First-principles data

Compound & Symmetry & Theory & Remark & Result \\
\hline
Li(100)/LuMg(100) & - & r²SCAN+rVV10 & - & ideal work of separation (W_sep) 1.33 J m⁻²; shortest interfacial contact distance 3.02 Å; ΔΦ (Li relative to LuMg) -0.197 eV \\
Si1−xGex (x = 0.625)/Si, pseudomorphic on Ge(001) & - & HSE06 + spin-orbit coupling & - & conduction band offset ΔE_c (positive if lower in Si0.375Ge0.625) -0.556 eV; valence band offset ΔE_v (positive if lower in Si) 0.305 eV; calculated energy gap of Si0.375Ge0.625 0.719 eV; calculated energy gap of Si 0.469 eV \\
CaF2(111)/GaSe(0001) [P63/mmc], coincidence cell 2 & - & r²SCAN+rVV10 & - & ideal work of separation (W_sep) 0.205 J m⁻²; shortest interfacial contact distance 3.09 Å; interfacial dipole shift 0.154 eV \\
ZnTiO3(0001)/BaAgP(0001) & - & r²SCAN+rVV10 & - & ideal work of separation (W_sep) 1.02 J m⁻²; shortest interfacial contact distance 2.36 Å; interfacial dipole shift 1.68 eV \\
F-43m GaAs(100) on P4/nmm AgLaOS(001) & - & r²SCAN+rVV10 & - & ideal work of separation (W_sep) 1.59 J m⁻²; shortest interfacial contact distance 2.30 Å; interfacial dipole shift 0.0251 eV \\
La2CdO4 & #62 & r²SCAN & - & ΔE_f -2.91 eV/atom \\
Rb2S5(001)/BaMg2Bi2(10-11) & - & r²SCAN+rVV10 & - & ideal work of separation (W_sep) 0.390 J m⁻²; shortest interfacial contact distance 2.65 Å; interfacial dipole shift -0.665 eV \\
CaZnF4(112)/Ag3PS4(010) & - & r²SCAN+rVV10 & - & ideal work of separation (W_sep) 0.517 J m⁻²; shortest interfacial contact distance 2.39 Å; interfacial dipole shift 0.312 eV \\
BP(111)B on a Li2O(111) substrate & - & r²SCAN+rVV10 with HSE06 band edges & - & valence band offset ΔE_v (positive if lower in Li2O) 3.52 eV; conduction band offset ΔE_c (positive if lower in Li2O) -1.20 eV \\
I41/amd Sn(110) on P63/m Nb3Te4(10-10) & - & r²SCAN+rVV10 & - & ideal work of separation (W_sep) 1.14 J m⁻²; shortest interfacial contact distance 2.82 Å; ΔΦ (Sn relative to Nb3Te4) 0.876 eV \\
hexagonal CdS(11-20) on a Te3SeO8(001) substrate & - & r²SCAN+rVV10 with HSE06 band edges & - & valence band offset ΔE_v (positive if lower in Te3SeO8) 0.932 eV; conduction band offset ΔE_c (positive if lower in Te3SeO8) -0.793 eV \\
WB(001) contact on Cs2S3(010) & - & r²SCAN+rVV10 with HSE06 band edges & this method failed a lab check: a barrier's change between two metals on one substrate & n-SBH 1.41 eV; p-SBH 1.01 eV \\